First-principles data

optB88-vdW//rev-vdW-DF2 predicts that AlF2(ads) → AlF(ads) + F(ads) on the Pt(111) surface (remark: the same calculation in rev-vdW-DF2 missed its lab check) has an activation barrier from the adsorbed reactant of 1.70 eV.

r²SCAN predicts that an O atom (bonded to 1 In and 3 Ga; 2.82 Å from the defect) at an O vacancy (charge 0; the missing O was bonded to 3 Ga; nearest metals Ga at 1.5 Å, Ga at 2.0 Å, Ga at 2.1 Å, In at 3.5 Å and Ga at 3.7 Å) in amorphous In-Ga oxide (In:Ga = 1:5) (remark: not checked against measurements; a learned potential made the glass; with the core hole its sign may differ) has an initial-state O 1s binding-energy shift (relative to its element's mean in the defect-free film) of 0.34 eV and an initial-state O 1s binding-energy shift (relative to the same atom without the defect) of 0.07 eV.

RPBE on rescaled r2SCAN geometries gives the C-P pair (interstitial C and P on Ru's site) in Ru (P63/mmc) (96-site supercell, 4.55 Å apart, sharing 1 host neighbour, C beside 6 Ru) (remark: not checked against measurements; the interaction reaches far, so further shells and periodic images may matter) a binding energy (positive if they attract) of 0.152 eV.

RPBE on r2SCAN geometries predicts that solute Na atoms in hexagonal molybdenum monophosphide (P-6m2) (element-rich limits at μ_i = μ_i(pure element) or where a vacancy formation energy reaches zero, other compounds neglected) (remark: the same calculation in r2SCAN missed its lab check; this route is in doubt) has an equilibrium activation energy of diffusion by Mo vacancies, from its most stable site (Mo-rich) of 5.58 eV and an equilibrium activation energy of diffusion by Mo vacancies, from its most stable site (P-rich) of 4.32 eV.